{"formula": "orthorhombic BaMgS2", "sg": "Pmmn", "xc": "r²SCAN+rVV10", "rms displacement along one axis at 0 K (Ba) [Å]": 0.041, "rms displacement along one axis at 0 K (Mg) [Å]": 0.057, "rms displacement along one axis at 0 K (S) [Å]": 0.055}